crystal, symmetry, case, method, remark, result
Cr₃Mn₁₀Si₅, #107, -, DFT-r2SCAN, -, calculated band gap 0.00 eV
LaBi8Fe7(BO3)16, P-1, -, r²SCAN+U, the magnetic order is undecided, largest atomic moment 4.07 μB
Sc₆AgPb, #187, (303̄1) surface, DFT-r2SCAN, -, surface energy 1.16 J/m2
KVO₂(SO₄)·3H₂O, #4, -, r²SCAN+rVV10, -, shear modulus 22 GPa; Young's modulus 56 GPa